DFT results

Within optB88-vdW//r2SCAN+rVV10, the reaction N-H* + MoOCl4 → N-MoCl4(OH)* on (101) face of α-cristobalite (SiO2) bearing 4.9 NH2 groups per square nanometer (1.63 nm² supercell) (remark: not checked against measurements; includes a surface proton's move; other bonds change too; the slab has a lower form; the surface is metastable, as it has a lower form) is found to have a reaction energy from the separated reactants to the adsorbed products of 0.01 eV.
The reaction [C6H6O3P]* + HfCl4 → Cl* + [C6H6O3P]HfCl3* at a full inhibitor layer of phenylphosphonic acid (bound by PhPO3H2 + OH* → PC6H5O3* + H* + H2O; 3.3 per nm²) on amorphous HfO2 film surface with an areal OH density of 6.7/nm² (1.19 nm² supercell) was studied in HSE06-D3(BJ)//r2SCAN+rVV10 (remark: not checked against measurements; in the adsorbed product the ligand only bridges to the surface; one patch of a glass that a learned potential made), where its reaction energy from the separated reactants to the adsorbed products equals -1.44 eV.
The reaction HfCl4 → HfCl3* + Cl* at a full inhibitor layer of benzoic acid (bound by PhCOOH → C7H5O2* + ½ H2; 5.4 per nm²), less one molecule per cell, on clean Cu(111) surface (1.48 nm² supercell) was studied in r2SCAN+rVV10 (remark: not checked against measurements; the inhibitors move aside, over an unknown barrier), where its reaction energy from the separated reactants to the adsorbed products equals -0.56 eV.
Within r2SCAN+rVV10, the reaction Ru(tmm)(CO)3 → Ru(tmm)(CO)2* + CO* (Ru(tmm)(CO)3 = tricarbonyl(trimethylenemethane)ruthenium) at a full inhibitor layer of imidazole (bound by imidazole → C3H3N2* + ½ H2; 3.9 per nm²) on TiN(100) (clean surface) (1.78 nm² supercell) (remark: not checked against measurements; other bonds change too; the inhibitors move aside, over an unknown barrier) is found to have a reaction energy from the separated reactants to the adsorbed products of 1.00 eV.